First-principles data

crystal; case; theory; remark; log₁₀ of the uptake selectivity ratio, TiN(100) over SiO2, at 150 °C; log₁₀ of the uptake selectivity ratio, TiN(100) over SiO2, at 250 °C; log₁₀ of the uptake selectivity ratio, TiN(100) over SiO2, at 350 °C
bare TiN(100) versus amorphous SiO2 with 4.1 OH per nm²; initial uptake of HfI4 with no inhibitor, gas-phase precursor at a pressure of 10 Pa; transition-state theory on rev-vdW-DF2//r²SCAN+rVV10 (no better than guessing on published processes); "this method missed its lab check on sticking probabilities; first steps on ideal surfaces, not a film's selectivity; one patch of a glass that a learned potential made; the reference surface relaxed to a lower form; the slab has a lower form; this approach missed its lab check on selectivity; uptake on TiN(100) may be too high"; 0.0; 0.0; 0.2